DFT results

r2SCAN on r2SCAN+rVV10 geometries run on bare GaN (10-10) substrate, surface Ga atom (bonded to 3 N, and to O of the adsorbate; 0.1 Å below the adsorbate-free surface's top heavy atom; one of 5 alike) beside reacted W(CO)6 (split into C6O5W (on Ga and N) and O (on Ga)), surface coverage 1.01 nm⁻² (remark: other products may be lower) finished: Bader charge of Ga (ground state) = 1.63 e, Bader charge of Ga (with the core hole, counting its charge) = 1.93 e, range of the initial-state Ga 2p3/2 shifts over the like atoms (highest less lowest) = 0.66 eV
r²SCAN run on zinc-blende GaAs (F-43m), Be on Ga's site next to Sn on Ga's site, charge 0 finished: Bader charge of Ga (mean over 4 atoms 5.2 Å from the defect's centre) = 0.66 e, Bader charge of Ga (one atom 5.9 Å from the defect's centre) = 0.66 e, Bader charge of Ga (one atom 6.1 Å from the defect's centre) = 0.67 e
r²SCAN run on monoclinic Ga2O3, pair made of a calcium-on-gallium substitution and a silicon-on-gallium substitution, 0 charge state, on two gallium sites, the first with 6 oxygen neighbors at 1.94–2.07 Å, the second with 4 at 1.84–1.87 Å finished: Bader charge of Ga (one atom 4.2 Å from the defect's centre) = 2.00 e, Bader charge of O (one atom 4.9 Å from the defect's centre) = -1.30 e
r²SCAN run on cubic NbC (Fm-3m), interstitial gallium (Ga_{i}) diffusion finished: Bader charge of Ga (at the transition state) = 0.73 e, magnetic moment of Ga (at the transition state) = 0 μB, relaxation volume (at the transition state) = 21.5 Å³, shortest Ga-C distance (at the transition state) = 1.83 Å, shortest Ga-Nb distance (at the transition state) = 2.24 Å
r²SCAN run on zinc-blende GaP (F-43m), vacancy of P next to interstitial H, charge +2, atom: Ga with 1 H at 1.63 Å and 3 P at 2.36 Å, 1.6 Å from the defect finished: Bader charge of Ga (ground state) = 0.83 e, change in the Bader charge of Ga (from the perfect crystal) = 0.03 e
r²SCAN run on excess Ga atom in non-crystalline LaAlO3, charge state +2, ground-state site in each structural model, averaged over models (remark: a learned potential made the glass) finished: Bader charge of Ga = 1.33 e, net spin moment = 1 μB
r²SCAN run on w-AlN, pair made of a gallium-on-aluminum substitution and a nitrogen interstitial, charge -3, atom: Ga with 4 N at 1.93 to 1.97 Å, part of the defect finished: Bader charge of Ga (ground state) = 1.59 e
r²SCAN run on excess Ga atom in non-crystalline W36Si14N50, initially placed in the largest voids and relaxed, averaged over sites (remark: a learned potential made the glass) finished: Bader charge of Ga (at the easiest hop's saddle) = 0.86 e, Bader volume of Ga (at the easiest hop's saddle) = 13.6 Å³, magnetic moment of Ga (at the easiest hop's saddle) = 0 μB, distance from Ga to its nearest atom (at the easiest hop's saddle) = 2.02 Å